Compound & Symmetry & Method & Result \\
\hline
Ca6Sb2ON & Fm-3m & DFT-r2SCAN & DOS at the Fermi level (SOC included) 0.22 per eV per atom \\
La3Zn8 & Immm & DFT-r2SCAN & E$_f$ -0.4 eV per atom \\